Computed values

The (010) facet of β-zirconium monosilicide (thickness t = 14.8 Å) was studied in DFT-PBE, where its work function equals 3.17 eV. When Tc (P63/mmc) is measured, the work function is 4.58 eV (polycrystal). Within DFT-PBE, the (10-10) surface of hcp Tc (space group P63/mmc) (9.4 Å film) is found to have a work function of 4.42 eV. Within r²SCAN+SOC, the (110) surface of VTaC2 (space group P4/mmm) (6.5 Å film) is found to have a work function of 3.73 eV. Within r²SCAN+rVV10, the (11-20) facet of zirconium sulfocarbide MAX phase (thickness t = 3.4 Å) is found to have a work function of 4.01 eV.